We ran HSE06 + SOC on Au2AsP2 in C2/m and found that its Seebeck coefficient at zero doping and 300 K with 1/τ(E) ∝ DOS(E) is -81 μV/K, its Seebeck coefficient at zero doping and 600 K with 1/τ(E) ∝ DOS(E) is -79 μV/K and its Seebeck coefficient at zero doping and 900 K with 1/τ(E) ∝ DOS(E) is -76 μV/K.